Relaxed structures from a DFT study of N on C's site next to S on C's site in SiC (P63mc); 4H polytype, on the hexagonal site of C and the quasi-cubic site of C

They can include metastable forms, forms that only their symmetry keeps from distorting, and reference structures, such as a clean host or a free molecule. Many lattices were held, and may come from another functional. Learned potentials proposed many of the starting structures, and made any amorphous part.

A supercell with the defect (78 C, 1 N, 1 S and 80 Si atoms, net moment 1 μB), relaxed in HSE06:
160
Lattice="-6.1558 10.6622 0 7.6948 -2.6655 -10.0772 -12.3116 -5.3311 0" pbc="T T T"
Si -3.067 -5.332 -10.075
Si 3.066 0.007 -10.074
Si 0.006 5.324 -10.075
Si -6.157 -5.122 -10.007
Si 4.433 -2.767 -10.011
Si -9.213 -0.006 -10.05
Si -7.67 2.653 -10.049
Si -10.242 2.361 -9.796
C -3.093 -5.365 -8.185
C -6.164 -5.313 -8.163
C -7.683 -2.674 -8.186
C -4.611 -2.665 -8.189
C -1.548 -2.679 -8.199
C 1.528 -2.665 -8.191
C 4.586 -2.666 -8.167
C -9.212 -0.081 -8.167
C -6.147 -0.002 -8.188
C -3.07 0.003 -8.195
C -0.003 -0.005 -8.196
C 3.07 0.007 -8.19
C -7.609 2.691 -8.164
C -4.595 2.663 -8.198
C -1.524 2.676 -8.195
C 1.539 2.663 -8.201
C -6.153 5.336 -8.191
C -3.081 5.33 -8.189
C 0.022 5.364 -8.187
N -10.898 2.739 -8.084
Si -9.167 1.739 -7.727
Si -3.084 -3.564 -7.557
Si -0.008 -3.556 -7.558
Si -4.61 -0.885 -7.559
Si -1.541 -0.899 -7.568
Si 1.532 -0.888 -7.558
Si -3.067 1.784 -7.567
Si 0.007 1.776 -7.57
Si 3.077 1.786 -7.557
Si -4.62 4.433 -7.558
Si 1.55 4.427 -7.552
Si -1.534 4.454 -7.559
Si -4.645 -6.195 -7.527
Si -6.153 -3.529 -7.536
Si -7.678 -0.908 -7.54
Si 4.595 -0.875 -7.55
Si -6.122 1.775 -7.544
Si -7.676 4.439 -7.547
Si -3.112 7.096 -7.535
Si -0.04 7.122 -7.529
C -7.7 -6.217 -5.663
C -9.234 -3.551 -5.662
C -3.083 -3.557 -5.664
C -6.157 -3.549 -5.652
C -10.78 -0.889 -5.663
C -7.689 -0.89 -5.654
C -4.616 -0.889 -5.671
C -1.539 -0.905 -5.682
C 1.538 -0.891 -5.672
C -12.32 1.783 -5.662
C -9.245 1.781 -5.744
C -6.151 1.771 -5.656
C -3.089 1.786 -5.68
C 0.013 1.783 -5.683
C -10.778 4.444 -5.661
C -7.696 4.447 -5.659
C -4.622 4.441 -5.663
C -1.544 4.447 -5.673
C -6.16 7.108 -5.662
C -3.088 7.107 -5.654
Si -9.236 0.016 -5.069
Si -3.06 0.01 -5.058
Si -0.015 0.009 -5.059
Si -1.536 2.649 -5.06
Si -10.76 2.658 -5.059
Si -7.707 2.658 -5.069
Si -6.161 -5.327 -5.034
Si -7.698 -2.661 -5.032
Si -4.614 -2.659 -5.039
Si -1.543 -2.665 -5.045
Si -6.149 -0.003 -5.038
Si 3.069 0.003 -5.038
Si -4.617 2.665 -5.043
Si 1.536 2.669 -5.045
Si -9.231 5.333 -5.037
Si -6.155 5.333 -5.037
Si -3.08 5.327 -5.041
Si -0.004 5.327 -5.043
Si -4.625 8.002 -5.035
Si -1.548 8 -5.035
C -10.778 -2.666 -3.151
C -4.621 -2.671 -3.151
C -12.31 0.008 -3.155
C -9.237 0.004 -3.168
C -3.124 -0.025 -3.165
C 0.046 -0.027 -3.171
C -13.851 2.665 -3.153
C -10.769 2.667 -3.165
C -7.699 2.662 -3.168
C -1.54 2.718 -3.167
C -12.312 5.329 -3.152
C -9.233 5.332 -3.151
C -3.079 5.334 -3.152
C -7.698 8 -3.151
C -9.23 -5.331 -3.149
C -7.698 -2.667 -3.146
C -6.161 -0.002 -3.149
C -4.614 2.664 -3.145
C -6.157 5.332 -3.149
C -4.618 7.996 -3.146
Si -1.536 0.888 -2.943
Si -10.765 -4.445 -2.516
Si -7.692 -4.444 -2.516
Si -12.311 -1.762 -2.53
Si -9.236 -1.775 -2.529
Si -6.158 -1.777 -2.522
Si -3.089 -1.783 -2.529
Si -13.851 0.888 -2.524
Si -10.768 0.894 -2.534
Si -7.702 0.889 -2.535
Si -4.626 0.883 -2.527
Si -15.389 3.554 -2.516
Si -12.309 3.551 -2.528
Si -9.23 3.554 -2.53
Si -6.161 3.554 -2.531
Si -3.077 3.566 -2.525
Si -10.772 6.216 -2.526
Si -7.691 6.222 -2.521
Si -4.615 6.222 -2.521
Si -6.15 8.881 -2.515
C -10.722 -4.413 -0.627
C -12.293 -1.75 -0.623
C -9.233 -1.776 -0.628
C -6.16 -1.779 -0.625
S -1.451 0.841 -0.618
C -13.845 0.889 -0.625
C -10.764 0.898 -0.634
C -7.707 0.891 -0.634
C -4.65 0.892 -0.622
C -15.37 3.546 -0.625
C -12.302 3.55 -0.631
C -9.228 3.557 -0.632
C -6.157 3.554 -0.632
C -3.093 3.574 -0.623
C -13.829 6.215 -0.628
C -10.766 6.209 -0.629
C -7.691 6.22 -0.625
C -4.605 6.216 -0.63
C -6.159 8.832 -0.627
C -9.249 8.86 -0.622
Si -7.699 -2.676 -0.005
Si -15.396 0.023 0.001
Si -12.299 0.029 -0.002
Si -9.238 -0.003 -0.009
Si -6.193 -0.007 -0.003
Si -13.841 2.666 -0.003
Si -10.765 2.671 -0.007
Si -7.697 2.666 -0.008
Si -12.305 5.324 -0.008
Si -9.226 5.329 -0.007
Si -6.148 5.335 -0.01
Si -10.794 7.97 -0.002
